Calculated properties

When tetragonal MgTl$_{2}$CdF$_{6}$ [P4/mmm] (12 GPa) is calculated with HSE06, the lattice constant a is 4.133 Å, the lattice constant c is 8.152 Å, the density is 7.863 g/cm³, the mean distance to the nearest neighbour is 2.164 Å, the shortest distance from F to its first shell of neighbours is 1.867 Å and the longest distance from F to its first shell of neighbours is 2.067 Å.

We ran r²SCAN on rhombohedral Ti$_{3}$Co$_{4}$Ag [R$\bar{3}$m] (at the lattice parameters of Ti$_{3}$Co$_{4}$Cu) and found that its mean distance to the nearest neighbour is 2.412 Å and its mean distance from the Ag site to its 14 nearest neighbours is 2.694 Å.